First-principles data

- ScTlCs₂Br₆ (R3̄): r2SCAN+rVV10 volume per atom 37 Å³/atom
- Ba4N (P-1): r2SCAN+rVV10 zz component of the N electric-field-gradient tensor in its principal axis system -1.71 ×10²¹ V/m², quadrupole asymmetry parameter for nitrogen 0.78, N NQCC (absolute value) 0.843 MHz, max. NQR freq. (N) 0.796 MHz